Calculations on MnP-type PtSi with r2SCAN+rVV10 yield a mean density of states in a window of roughly ±0.4 eV centred on EF of 0.233 states/eV per atom.
Calculations on the La₃RhNi₂Sn₃(10-10) surface (No. 189) (thickness t = 12.8 Å) with r2SCAN meta-GGA yield a mean density of states in a window of roughly ±0.2 eV centred on EF of 0.491 states/eV per atom.
With BEEF-vdW, we obtain for the (10-10) surface of Ni7Cu2 (P-62m) (17.6 Å film) (remark: doubtful: it includes the strain energy of another functional's geometry) a specific surface energy of 1.64 J m-2.
Calculations on Hf₂Zr₂Pt₃Au (No. 107) with r2SCAN meta-GGA yield an average volume per atom of 19.0 A^3/atom.
Calculations on Sr3Ga2O6 (I4/mmm) with HSE06 hybrid DFT yield a unit cell dimension a of 3.853 Å, a length of lattice vector c of 20.22 Å, a mass density of 5.511 g/cc, a mean nearest-neighbour distance of 2.076 Å and a shortest interatomic distance of 1.864 Å.
Calculations on UV2 (Fd-3m) with r2SCAN meta-GGA yield a unit cell dimension a of 7.266 Å.
Calculations on the LaCu₃Ge₂(10-10) surface (No. 194) (thickness t = 10.6 Å) with DFT-LDA (remark: doubtful: it includes the strain energy of another functional's geometry) yield a specific surface energy of 1.61 J m-2.
Calculations on a copper-for-palladium substitution (site 2 of 4) in PtPd₉Au₂ (No. 123) (substitution level 1/18) with PET-OMAD-S (machine-learned potential) yield a substitution energy E_sub of -0.16 eV.
Calculations on PdAu₂ (No. 166) with HSE06 hybrid DFT yield a mean density of states in a window of roughly ±0.2 eV centred on EF of 0.294 states/eV per atom.
Calculations on a neutral carbon self-interstitial in gaspéite (NiCO₃) (pure-element reservoirs, 40-atom supercell) with DFT (PBEsol) (remark: not the ground state; doubtful: the cell isn't fully relaxed) yield an E_form of 4.31 eV.
Calculations on Sc₂In₃N₅ (No. 160) with r2SCAN meta-GGA yield a me* of 0.18 mₑ.
With DFT (PBEsol), we obtain for BaAuZnIn (R3m) an average volume per atom of 26.9 A^3/atom.